Calculated properties

Formula; Symmetry; Case; Method; Result
Cd4ZnS5; Cmc21; carriers: holes; HSE06 with spin-orbit coupling where it matters, at 300 K; density of states effective mass of holes calculated with the HSE06 hybrid functional 1.29 m0
Al1 As1 Se1 Zn1; No. 160; -; HSE06 with spin-orbit coupling where it matters, at 300 K; density of states effective mass of holes calculated with the HSE06 hybrid functional 0.53 m0
Ti8O13; R-3; -; HSE06 with spin-orbit coupling where it matters, at 300 K; density of states effective mass of holes calculated with the HSE06 hybrid functional 0.77 m0
scheelite-type SrWO4; -; -; HSE06 with spin-orbit coupling where it matters, at 300 K; "density of states effective mass of holes calculated with the HSE06 hybrid functional 3.76 m0; n-type DOS effective mass md* at the HSE06 level 3.68 m0"